formula  space group  system  method  remark  result
Sc$_5$Ga$_2$Si  Fmmm  point defect Mg$_\text{Sc}$ (11-fold site), 1 in 20  OFR2  -  density of states within about 0.4 eV of the Fermi level 0.984 states/eV per atom
IrPt7  Fm-3m  neutral Pt-on-Ir antisite, 32-atom cell  rMS-RPBEl  -  density of states within about 0.4 eV of the Fermi level 1.463 states/eV per atom
Ti$_4$P$_3$  I$\bar{4}$3d  point defect S$_\text{P}$, 1 in 12  mBEEF  -  density of states within about 0.4 eV of the Fermi level 0.689 states/eV per atom
Ta$_3$W$_5$C$_3$N$_5$  Pm  point defect Vac$_\text{N}^{0}$ (site 4 of 5), 32-atom cell  DFT (PBEsol)  -  density of states within about 0.4 eV of the Fermi level 0.410 states/eV per atom
Mn$_6$Cu$_5$AuGa$_6$  C2/m  close pair  HSEsol  -  density of states within about 0.4 eV of the Fermi level 0.316 states/eV per atom; spin polarisation near the Fermi level -49.73 %; net spin moment of the cell 45.83 μB; largest spin moment on one atom 4.085 μB
W$_4$AlSe$_8$  F$\bar{4}$3m  point defect Br$_\text{Se}$ (4-fold site), 1 in 16  DFT (LDA)  doubtful: the cells may differ in a second way, such as a distortion that only some of them made, so their differences needn't come from the stated change  density of states within about 0.4 eV of the Fermi level 0.425 states/eV per atom
Ta$_4$GaTe$_4$Se$_4$  F$\bar{4}$3m  -  DFT (r2SCAN)  -  density of states within about 0.4 eV of the Fermi level 0.588 states/eV per atom
TiPd$_2$  I4/mmm  point defect In$_\text{Ti}$, 1 in 9  DFT (r2SCAN)  -  density of states within about 0.4 eV of the Fermi level 0.587 states/eV per atom
Sn$_3$TeSe$_3$  P2$_1$/m  point defect Se$_\text{Te}^{0}$, 28-atom cell  DFT (r2SCAN)  -  density of states within about 0.4 eV of the Fermi level 0.333 states/eV per atom
La$_6$SnBi  P4/mmm  point defect Bi$_\text{La}^{0}$ (next to 2 Bi, 8 La and 2 Sn), 32-atom cell  DFT (LDA)  -  density of states within about 0.4 eV of the Fermi level 1.108 states/eV per atom
Pt12CoNi2  I4/m  -  DFT (r2SCAN)  -  density of states within about 0.4 eV of the Fermi level 1.096 states/eV per atom; spin polarisation near the Fermi level -30.23 %; largest spin moment on one atom 2.263 μB; energy of mixing from Pt4Ni and Pt4Co in the I4/m structure -3.409 meV/atom
Ti$_2$WAl  Fm$\bar{3}$m  point defect Zr$_\text{Ti}$, 1 in 16  hybrid DFT (HSE06)  -  density of states within about 0.4 eV of the Fermi level 0.501 states/eV per atom
MoPt$_3$  P6$_3$/mmc  -  revTPSS  -  density of states within about 0.4 eV of the Fermi level 0.805 states/eV per atom
BaPd$_5$Au$_7$  C2  point defect Vac$_\text{Au}^{0}$ (next to 7 Au, 1 Ba and 6 Pd), 26-atom cell  DFT (PBEsol)  -  density of states within about 0.4 eV of the Fermi level 0.534 states/eV per atom
Ta$_3$WCr$_8$  P3m1  vanadium incorporated on the chromium sublattice (site 2 of 4), 1 in 24  hybrid DFT (HSE06)  -  density of states within about 0.4 eV of the Fermi level 0.638 states/eV per atom
Cr3Si  Pm-3n  Pd substituting for Si, 1 in 8  r2SCAN+rVV10  -  density of states within about 0.4 eV of the Fermi level 0.669 states/eV per atom
ZrPd$_3$Ge$_2$  Pmc2$_1$  -  hybrid DFT (HSE06)  -  density of states within about 0.4 eV of the Fermi level 0.408 states/eV per atom
Pd$_7$Ag  Fm$\bar{3}$m  point defect He$_\text{i}^{0}$, 32-atom cell  DFT (PBEsol)  -  density of states within about 0.4 eV of the Fermi level 1.329 states/eV per atom
D019 Ti3Sn  P63/mmc  Cd substituting for Sn, 1 in 6  hybrid DFT (HSE06)  -  density of states within about 0.4 eV of the Fermi level 0.709 states/eV per atom
1T-hafnium ditelluride  -  point defect Pt$_\text{Hf}$, 1 in 9  DFT (LDA)  -  density of states within about 0.4 eV of the Fermi level 0.289 states/eV per atom
Ti$_2$InN  R3m  point defect Vac$_\text{In}^{0}$, 28-atom cell  r2SCAN+SOC  -  density of states within about 0.4 eV of the Fermi level 0.600 states/eV per atom
TaNb$_3$SeS$_{11}$  Pm  -  rev-vdW-DF2  -  density of states within about 0.4 eV of the Fermi level 0.228 states/eV per atom; energy of mixing from Ta4SeS11 and Nb4SeS11 in the Pm structure 2.300 meV/atom
Sr3NiAl3Ge2  P31m  neutral Al vacancy, 27-atom cell  mBEEF  -  density of states within about 0.4 eV of the Fermi level 0.435 states/eV per atom
CaLaAuZn  F$\bar{4}$3m  point defect Ag$_\text{Au}$, 1 in 8  DFT (r2SCAN)  -  density of states within about 0.4 eV of the Fermi level 0.653 states/eV per atom